Relaxed structures from a DFT study of Hf on Si's site near the interface of orthorhombic Hf0.5Zr0.5O2(100) on amorphous SiO2

They can include metastable forms and reference structures, such as a clean host or a free molecule. Learned potentials proposed many of the starting structures, and made any amorphous part.

A periodic cell (Hf51O348Si73Zr50, charge +1, net moment 1 μB), relaxed in HSE06:
522
Lattice="11.3553 11.343 0 -11.2586 11.343 0 0 0 25.8547" pbc="T T T"
O -1.628 7.974 0.016
O -2.659 17.137 0.041
O -1.571 19.408 0.011
O -0.08 10.211 0.058
O 2.914 17.355 0.055
O 0.001 21.521 0.098
O 2.867 5.992 0.164
O 4.938 7.638 0.242
O -6.429 7.666 0.206
O -4.084 8.821 0.226
O -4.531 12.359 0.187
O 6.787 12.399 0.175
O 0.336 6.767 0.309
O 7.264 8.803 0.28
O -1.981 13.201 0.331
O 9.361 13.211 0.31
O -8.829 10.943 0.411
O 2.478 10.943 0.355
O -6.416 15.447 0.433
O 4.957 15.517 0.404
O 0.314 17.85 0.496
Hf 1.082 4.957 0.942
Zr -8.859 13.17 0.941
Zr -2.198 4.114 0.959
Zr 2.434 13.15 0.952
Hf 3.561 9.284 1.06
Zr -2.171 15.404 1.054
Zr -0.015 8.556 1.22
Hf -7.757 9.342 1.155
Zr 0.069 19.832 1.231
Zr 4.634 5.825 1.305
Zr -4.482 10.661 1.298
Zr 6.838 10.679 1.276
Hf 1.474 16.387 1.297
Zr 4.712 17.231 1.262
Hf -3.09 7.397 1.389
Hf -0.808 11.905 1.422
Hf 10.516 11.898 1.436
Hf -5.38 14.099 1.372
Hf 5.953 14.131 1.356
Hf -3.015 18.691 1.412
O -2.523 10.723 1.752
O 8.787 10.726 1.756
O -7.045 12.916 1.794
O 4.275 12.98 1.779
O -0.284 15.216 1.759
O -0.407 3.715 1.852
O -4.734 6.221 1.864
O 1.861 8.473 1.892
O -4.69 17.545 1.891
O 1.93 19.73 1.932
O 2.003 3.401 2.436
O -6.011 10.06 2.418
O 5.334 10.084 2.414
O 0.941 12.425 2.443
O 7.717 14.669 2.433
O 0.928 1.066 2.465
O -3.601 14.652 2.453
O 2.073 14.678 2.523
O 3.149 16.877 2.531
O -2.438 5.61 2.586
O -1.422 7.92 2.565
O -2.407 16.938 2.643
O -1.333 19.213 2.569
O 3.2 5.586 2.669
O -7.129 7.848 2.694
O 4.148 7.924 2.667
O -0.292 10.219 2.701
O 6.513 12.371 2.74
O -0.223 21.514 2.69
O -4.806 12.342 2.762
O 0.698 6.174 2.924
O -3.835 8.707 2.941
O 7.508 8.646 2.969
O -8.303 10.671 3.026
O 3.012 10.77 3.013
O -5.979 15.374 3.01
O 5.321 15.423 2.995
O -1.512 1.607 3.098
O -1.476 13.038 3.055
O 0.799 17.499 3.075
Zr 0.248 2.837 3.615
Zr 2.421 7.326 3.625
Zr -6.684 11.835 3.631
Zr 4.645 11.849 3.612
Zr 0.266 14.177 3.616
Zr -4.246 5.114 3.661
Zr -2.045 9.681 3.735
Zr 9.261 9.673 3.723
Zr -4.232 16.457 3.679
Zr 2.491 18.701 3.712
Hf 3.418 4.075 4.024
Hf -1.003 6.293 4.018
Hf -5.642 8.579 3.983
Hf 5.654 8.587 3.967
Hf -10.068 10.878 3.997
Hf 1.254 10.877 3.981
Hf 8.001 13.146 4.02
Hf -3.327 13.151 4.035
Hf 3.505 15.392 4.041
Hf -0.973 17.634 4.06
O -0.959 4.241 4.518
O -5.46 6.531 4.49
O 5.829 6.538 4.488
O 1.264 8.804 4.504
O -3.186 11.111 4.53
O 8.11 11.09 4.519
O -7.755 13.325 4.46
O 3.599 13.346 4.488
O -0.914 15.576 4.522
O 1.323 20.145 4.532
O 0.51 1.28 5.033
O -6.234 10.333 5.034
O 5.07 10.346 5.024
O 0.56 12.631 5.009
O 2.754 5.818 5.123
O -1.728 8.088 5.056
O -3.963 14.896 5.07
O 7.351 14.901 5.052
O 2.851 17.137 5.087
O -1.681 19.429 5.065
O 1.681 3.546 5.23
O -2.827 5.821 5.224
O 1.738 14.888 5.247
O -7.354 8.073 5.286
O 3.956 8.081 5.264
O -0.583 10.377 5.274
O -5.061 12.63 5.347
O 6.267 12.631 5.348
O -2.779 17.156 5.252
O -0.532 21.714 5.274
O 0.194 6.536 5.706
O -4.315 8.827 5.658
O 6.974 8.823 5.664
O -8.812 11.098 5.699
O 2.485 11.101 5.699
O -2.074 13.369 5.738
O 9.227 13.369 5.747
O -6.571 15.607 5.708
O 4.754 15.602 5.719
O 0.249 17.882 5.74
Zr -2.196 4.079 6.302
Zr 4.571 6.348 6.292
Zr 0.082 8.63 6.274
Zr -4.448 10.887 6.297
Zr 6.862 10.881 6.291
Zr -8.953 13.144 6.29
Zr 2.362 13.142 6.295
Zr -2.157 15.416 6.322
Zr 4.639 17.679 6.308
Zr 0.12 19.976 6.299
Hf -3.174 7.426 6.6
Hf -7.657 9.688 6.63
Hf 3.653 9.686 6.61
Hf -0.895 11.975 6.614
Hf 10.413 11.978 6.618
Hf -3.143 18.77 6.608
Hf 1.363 5.137 6.658
Hf -5.409 14.224 6.672
Hf 5.917 14.214 6.675
Hf 1.412 16.472 6.666
O -4.873 6.252 7.12
O 1.927 8.579 7.127
O -4.835 17.588 7.114
O 1.97 19.925 7.144
O -0.363 3.992 7.169
O 8.68 10.846 7.177
O -2.628 10.852 7.18
O -7.127 13.097 7.19
O 4.185 13.104 7.197
O -0.313 15.342 7.173
O 0.829 1.134 7.594
O -1.408 7.964 7.639
O 0.873 12.485 7.582
O -1.367 19.304 7.648
O 3.145 5.668 7.689
O -5.898 10.243 7.652
O 5.408 10.246 7.652
O -3.635 14.783 7.72
O 7.679 14.786 7.72
O 3.19 17.017 7.679
O -2.532 5.699 7.845
O -0.273 10.226 7.824
O -0.228 21.567 7.834
O 1.985 3.402 7.934
O -7.035 7.99 7.878
O 4.272 7.992 7.86
O 2.035 14.748 7.948
O -2.489 17.039 7.856
O -4.738 12.512 7.985
O 6.569 12.515 7.992
O 0.76 6.286 8.329
O -3.782 8.586 8.314
O 7.521 8.588 8.316
O 0.812 17.62 8.349
O -1.531 1.771 8.415
O -8.235 10.835 8.37
O 3.072 10.843 8.356
O -1.485 13.122 8.408
O -6.014 15.315 8.414
O 5.297 15.325 8.417
Zr -4.361 5.229 8.925
Zr 2.505 7.442 8.875
Zr -2.079 9.745 8.889
Zr 9.22 9.749 8.896
Zr -4.318 16.57 8.92
Zr 2.55 18.784 8.893
Zr 0.178 2.893 8.953
Zr -6.509 11.991 8.969
Zr 4.793 11.993 8.968
Zr 0.227 14.239 8.957
Hf 1.226 10.837 9.142
Hf -1.09 6.427 9.183
Hf -10.083 10.83 9.156
Hf -1.043 17.77 9.19
Hf -5.595 8.713 9.296
Hf 5.705 8.721 9.288
Hf 3.424 4.045 9.35
Hf -3.321 13.278 9.357
Hf 7.985 13.284 9.361
Hf 3.48 15.388 9.362
O 1.224 8.786 9.641
O -5.594 6.623 9.688
O 5.715 6.63 9.677
O 1.266 20.123 9.661
O -0.987 4.369 9.823
O -0.936 15.711 9.83
O -2.99 11.293 9.972
O 8.31 11.296 9.971
O -7.714 13.322 9.995
O 3.595 13.328 9.993
O 0.644 1.228 10.103
O 0.696 12.575 10.091
O 2.738 5.84 10.246
O -1.694 8.17 10.227
O -6.125 10.48 10.241
O -1.651 19.513 10.231
O 5.161 10.481 10.251
O 2.79 17.183 10.256
O -2.882 5.988 10.408
O -0.581 10.393 10.356
O -3.947 15.061 10.408
O 7.359 15.066 10.414
O -2.838 17.328 10.405
O -0.538 21.735 10.367
O 3.899 8.212 10.524
O 1.616 3.556 10.621
O -7.406 8.215 10.555
O -5.054 12.808 10.63
O 6.252 12.813 10.64
O 1.665 14.899 10.636
O -4.267 8.976 10.935
O 7.033 8.985 10.928
O 0.024 6.572 11
O -6.584 15.668 11.035
O 0.06 17.915 11.017
O -2.135 2.234 11.14
O -9.032 10.861 11.12
O 2.281 10.869 11.102
O -2.089 13.571 11.138
O 4.72 15.669 11.051
Zr 4.463 6.42 11.433
Zr 0.143 8.681 11.435
Zr -2.259 4.298 11.502
Zr -9.076 12.906 11.516
Zr 2.229 12.909 11.514
Zr -2.215 15.639 11.501
Zr 4.51 17.767 11.456
Zr 0.174 20.025 11.455
Zr -4.561 10.977 11.686
Zr 6.742 10.987 11.69
Hf -1.27 11.767 11.662
Hf 10.039 11.776 11.668
Hf 1.244 5.285 11.847
Hf -3.059 7.58 11.841
Hf -3.024 18.923 11.83
Hf 1.281 16.626 11.861
O 6.388 6.411 12.141
Hf -5.349 14.405 12.106
Hf 5.956 14.412 12.125
O -4.916 6.416 12.154
O 1.836 8.262 12.267
Hf -7.961 9.52 12.334
Hf 3.371 9.523 12.287
O 1.863 19.606 12.295
O -0.43 4.017 12.503
O -0.394 15.354 12.516
O 0.277 1.507 12.601
O -2.844 11.138 12.59
O 8.455 11.156 12.592
O 0.328 12.846 12.586
O 3.021 5.832 12.82
O 3.049 17.193 12.836
O -1.392 8.202 12.876
O -0.322 10.348 12.928
O -1.377 19.559 12.882
O -0.302 21.699 12.945
O -2.521 5.829 13
O -7.79 12.349 12.966
O 3.519 12.369 12.964
O -2.483 17.175 12.99
O 4.62 7.779 13.148
O -6.139 10.413 13.081
O 5.17 10.426 13.079
O -5.174 12.628 13.132
O 6.128 12.64 13.147
O -6.685 7.771 13.186
O -3.809 15.185 13.22
O 7.503 15.187 13.233
O 1.903 3.296 13.262
O 1.93 14.643 13.289
Si 0.29 2.897 13.402
Si 0.321 14.224 13.408
O -4.007 8.323 13.523
O 7.285 8.323 13.514
Si -5.191 7.278 13.569
Si 6.104 7.276 13.552
O -6.723 14.78 13.558
O 4.575 14.798 13.574
O 0.819 5.876 13.763
Si -6.465 11.868 13.781
Si 4.833 11.876 13.788
O 0.845 17.218 13.774
Si -0.934 9.295 14.009
Si -0.946 20.657 14.023
O 2.733 9.886 14.147
Si -3.461 16.533 14.138
Si -3.492 5.187 14.155
O -8.614 9.883 14.191
Si 2.295 6.145 14.311
Si 2.316 17.501 14.329
Si 3.173 3.529 14.375
Si 3.21 14.884 14.391
O -4.814 6.062 14.612
O -4.789 17.402 14.595
O 0.347 8.742 14.803
O -0.278 13.995 14.839
O 0.329 20.102 14.827
O -0.261 2.72 14.856
O -2.051 9.606 15.131
O 9.172 9.639 15.123
O 2.906 4.908 15.162
O 2.569 7.464 15.173
Si 1.916 8.951 15.159
O 2.939 16.266 15.175
O 2.552 18.818 15.209
Si 1.896 20.307 15.198
O -6.497 12.021 15.404
O 4.798 12.031 15.413
O -2.633 5.007 15.508
O -8.377 13.719 15.472
O 2.92 13.728 15.486
O -2.602 16.365 15.489
O 0.315 0.324 15.966
O 0.428 11.651 15.988
Si -0.257 1.81 16.188
Si -0.204 13.113 16.189
Si -7.14 13.187 16.36
Si 4.152 13.19 16.379
O -1.794 18.742 16.438
O -1.748 7.349 16.466
O -6.157 14.485 16.516
Si -2.006 8.945 16.622
O 9.541 13.009 16.58
O 5.123 14.496 16.551
Si -2.092 20.33 16.623
O 1.851 9.577 16.669
O -1.736 12.918 16.651
Si -1.879 17.156 16.716
O 1.791 20.938 16.709
Si -1.907 5.771 16.753
O -0.47 16.411 17.005
O -0.515 5.013 17.07
Si 0.617 10.507 17.144
Si 0.545 21.88 17.142
O 0.607 14.021 17.248
O 0.552 2.655 17.3
O -3.413 9.167 17.424
O 7.753 9.197 17.443
O -0.769 9.675 17.386
O -3.735 14.441 17.372
O 7.527 14.415 17.435
O -0.852 21.063 17.382
Si -5.211 14.941 17.745
Si 6.059 14.942 17.793
O -7.585 12.767 17.866
O 3.703 12.75 17.879
Si 8.768 13.526 17.894
Si -2.52 13.553 17.909
Si -0.207 3.819 18.13
O -2.691 5.567 18.139
Si -0.132 15.213 18.053
O -5.169 16.524 18.113
O -2.631 16.96 18.116
O 6.127 16.524 18.168
O 0.945 11.324 18.505
O -10.549 11.401 18.494
O -1.541 3.097 18.737
O 8.237 12.241 18.692
O -1.458 14.505 18.696
O -3.135 12.349 18.775
Si -4.064 8.944 18.903
Si 7.037 8.953 18.91
Si -3.988 5.825 19.034
O -5.726 14.139 19.046
Si -3.947 17.186 18.986
O 5.519 14.138 19.081
O 5.426 9.1 19.213
O -5.655 9.186 19.155
O 0.846 15.754 19.19
O 0.693 4.348 19.333
O -3.94 7.399 19.32
O 7.263 7.411 19.282
Si -7.025 13.229 19.333
Si 4.233 13.207 19.362
O 1.62 18.31 19.439
O 1.268 6.925 19.698
O -3.284 9.939 19.908
O 7.737 9.985 19.941
O 0.676 20.678 19.898
Si 0.389 10.979 19.983
Si -2.711 11.439 20.034
Si 8.518 11.39 20.026
Si 0.359 22.249 19.967
O -8.058 8.964 20.095
O 0.518 9.39 20.083
O -1.127 11.418 20.136
O -6.565 11.925 20.138
O 10.066 11.101 20.225
O 4.713 11.911 20.172
Si 1.421 16.874 20.161
Si 1.841 19.669 20.288
Si 1.177 5.455 20.369
O 3.053 8.758 20.45
O -7.995 14.028 20.374
O 3.236 13.984 20.402
O -3.831 16.428 20.399
O -3.946 5.093 20.47
Si -6.5 8.917 20.518
Si 1.519 8.257 20.587
Si 4.659 8.836 20.64
O 2.855 16.491 20.76
O 2.654 5.132 20.906
O 1.185 11.741 21.143
O -10.233 11.665 21.152
O -6.19 7.521 21.294
O -3.256 12.161 21.346
O 8.077 12.305 21.259
O -6.186 15.664 21.271
Si 3.543 3.911 21.429
O 5.174 7.484 21.377
Si 3.553 15.22 21.438
O 5.122 15.449 21.372
O 0.431 17.047 21.434
O 0.204 5.52 21.667
O -6.15 10.002 21.67
O 5.024 9.979 21.736
Si -6.551 11.557 21.715
Si -4.673 15.958 21.688
Si 4.746 11.56 21.755
Si 6.583 15.946 21.766
O 1.572 19.366 21.864
O 1.029 7.956 22.104
O -3.973 14.615 22.23
O -7.976 11.738 22.394
Si -4.001 13.024 22.447
Si 7.339 13.051 22.449
O 7.358 14.66 22.356
O 3.367 11.881 22.486
O 5.851 12.438 22.539
O -5.518 12.481 22.541
Si 0.583 18.261 22.489
Si -9.555 11.923 22.579
Si 1.774 11.999 22.606
O -5.004 5.802 22.839
Si 0.447 6.624 22.833
Si -6.004 7.082 22.845
O -4.744 17.123 22.819
Si 5.468 7.021 22.899
O 3.28 3.664 23.013
O 3.142 15.141 23.014
O -0.888 18.6 23.02
O 1.363 2.053 23.157
O 1.346 13.438 23.216
O 3.909 18.156 23.543
O -0.915 6.748 23.688
O 4.105 6.666 23.676
O -5.272 8.241 23.731
O -10.042 10.85 23.704
O 1.27 10.881 23.68
O 6.191 8.197 23.773
O 8.166 12.728 23.808
O -3.186 12.766 23.822
O 1.618 6.233 23.858
O 1.315 17.845 23.912
Si 2.454 2.82 24.121
Si 2.393 14.274 24.175
Si 2.834 6.937 24.675
Si 2.728 18.384 24.652
Hf -1.007 17.813 24.841
O -7.972 13.081 24.967
O 3.298 13.221 24.991
O -1.224 15.726 24.965
O 2.677 8.466 25.177
Si -5.482 8.694 25.247
Si -1.126 6.431 25.276
Si 5.888 8.653 25.273
Si -10.137 11.032 25.29
Si 1.151 11.059 25.262
Si -3.354 13.235 25.326
Si 7.99 13.23 25.305
O 2.563 19.864 25.252
O 1.816 3.554 25.477
O -0.64 4.788 25.538
O 1.752 14.991 25.547
O 5.232 10.086 25.649
O -6.135 10.108 25.678
O -3.884 14.706 25.721
O 7.492 14.73 25.66
O 0.582 1.156 25.787
O -2.673 5.888 25.83
O 0.62 12.518 25.778
